Computed values

Crystal	Case	Functional	Remark	Result
α-cristobalite SiO2(101) with 4.9 single silanols per nm²	Al atom (in AlCl; bonded to Cl, and to 2 O and Si of the surface) of reacted AlCl (turned into AlClHO (with OH from the slab, on O and Si)), coverage 0.61 per nm²	r2SCAN ΔSCF on r2SCAN+rVV10 geometries	not checked against measurements; other products may be lower	core-level Al 2p3/2 binding-energy shift (relative to Al bonded to Cl in gaseous aluminium monochloride) -1.76 eV; initial-state part of the Al 2p3/2 shift (relative to Al bonded to Cl in gaseous aluminium monochloride) -0.17 eV; final-state (screening) part of the Al 2p3/2 shift (relative to Al bonded to Cl in gaseous aluminium monochloride) -1.59 eV
amorphous InGaZnO4	O atom (bonded to 1 In, 1 Ga and 1 Zn; 3.84 Å from the defect) at interstitial H (charge +1; as a hydroxyl; nearest metals Zn at 2.3 Å, Zn at 2.3 Å, Zn at 2.6 Å, Zn at 2.6 Å and In at 2.8 Å)	DFT-r2SCAN	not checked against measurements; a learned potential made the glass; without the cell's charged background, about 0.2 eV higher per unit of positive charge; with the core hole its sign may differ	initial-state O 1s binding energy relative to the average for oxygen in the defect-free film -0.47 eV; initial-state O 1s core-level shift (CLS) from the same atom's binding energy in the pristine structure 0.02 eV